First-principles data

[r²SCAN+rVV10] m-WO3(001) (clean), reaction TiCl4 → TiCl3* + Cl* (dissociative adsorption), 1.08 nm² cell: Bader net atomic charge on the reacting W atom, transition state = 3.13 e, Bader net atomic charge on the reacting O atom, transition state = -1.05 e, Bader net atomic charge on the reacting Ti atom, transition state = 2.11 e, Bader net atomic charge on the reacting Cl atom, transition state = -0.61 e